Computed values

anatase TiO2 [I41/amd], +1.5% biaxial strain in the (100) plane; DFT (PBEsol); hole mass (harmonic mean over directions) 1.437 m_e; energy relative to the unstrained cell 4.298 meV/atom; mean in-plane stress, positive in tension 4.002 GPa; vs expt.: unstrained TiO2 (anatase, I41/amd): hole mass = 0.8 m_e
Al3B4N7 [Cm], at 4 GPa; GLLB-SC; hole mass (harmonic mean over directions) 1.330 m_e